Computed values

Compound, Space group, Functional, Result
Li4MgFeN4, "Pmmn, no. 59", r2SCAN, net moment 0.00 μB/atom
FeCrSiO5, "C2/c, no. 15", PBE+U, energy of formation -2.39 eV/atom
KNbO2, "R-3m, no. 166", r2SCAN, energy of formation -2.30 eV/atom
CsRe(PO4)2, "P-3, no. 147", r2SCAN, energy of formation -2.17 eV/atom